- Ca3PtO4 (space group I4/mmm): MACE-MPA-0 (machine-learned potential) elastic constant C11 265.8 GPa, elastic constant C12 106.5 GPa, elastic constant C13 9.83 GPa, elastic constant C33 142.5 GPa, elastic constant C44 -28.47 GPa